First-principles data

* ordered Hf0.5Zr0.5SnS4, two-dimensional structure, fixed HfZrSn2Se8 cell: PBEsol ⟨dNN⟩ 2.560 Å, vertical distance between the top and bottom atoms 2.806 Å, mean distance d_avg of the 3 nearest atoms from the S site 2.591 Å